| crystal | method | remark | base-10 logarithm of the per-site reverse rate constant in s⁻¹ at 300 °C and unit coverages |
|---|---|---|---|
| reaction Rh(cyclo[CCH2CH2CHCHCH2CH2CH])(Cp)* → Rh(Cp)* + cyclo[CCH2CH2CHCHCH2CH2CH]* on Rh(100) | harmonic transition-state theory on r2SCAN+rVV10//rev-vdW-DF2 | the same calculation in rev-vdW-DF2 missed its lab check on barriers; the barrier may be too low, as DFT didn't follow the whole path; the barrier may be far too high, as the path may not begin at the reactant's lowest pose | 4.4 |